First-principles data

- InOBr in Pmmn, [010] axis strained by +4.5%, remaining dimensions unchanged: PBE+D3(BJ) mean nearest-neighbor separation 2.382 angstrom, minimum first-shell distance around In 2.226 angstrom, largest In–ligand distance in the first coordination shell 2.248 angstrom